DFT results

Task: estimate the DD-PBE0 on HSE06 geometries result for the Si-W pair (Si_Hf–W_Hf) in baddeleyite-type HfO2 (charge 0, spin 1, about C1 symmetry, nucleus: O with 1 W at 2.03 Å and 2 Hf at 2.03 to 2.12 Å, 2.03 Å from the atom with the most spin).
Answer: Fermi contact hyperfine coupling a_iso of ¹⁷O 2.02 MHz, anisotropic ¹⁷O hyperfine coupling constant b (A∥ = a + 2b) -2.64 MHz, ¹⁷O nuclear quadrupole coupling e²Qq/h -2.97 MHz and Voronoi spin population of the atom 0.077 electrons

Task: estimate the PBEsol on HSE06 geometries result for the Ca-N pair (Ca_Al–N_O) in sapphire (Al2O3) (charge +1, spin 1/2, about C1 symmetry, nucleus: O with 4 Al at 1.82 to 2.02 Å, 2.71 Å from the atom with the most spin) (remark: this charge is never the stable one).
Answer: Fermi contact hyperfine coupling a_iso of ¹⁷O -3.80 MHz, anisotropic ¹⁷O hyperfine coupling constant b (A∥ = a + 2b) -4.28 MHz, ¹⁷O nuclear quadrupole coupling e²Qq/h 2.54 MHz and Voronoi spin population of the atom 0.026 electrons

Q: What does PBEsol on HSE06 geometries give for Pt replacing Zr in m-ZrO2 (charge -3, spin 1/2, about C1 symmetry, nucleus: O with 2 Zr at 1.97 to 2.06 Å and 1 Pt at 2.21 Å, 2.21 Å from the atom with the most spin) (remark: this charge is never the stable one)?
A: The Fermi contact hyperfine coupling a_iso of ¹⁷O is -80.6 MHz, the anisotropic ¹⁷O hyperfine coupling constant b (A∥ = a + 2b) is -11.1 MHz, the ¹⁷O nuclear quadrupole coupling e²Qq/h is -2.58 MHz and the Voronoi spin population of the atom is 0.089 electrons.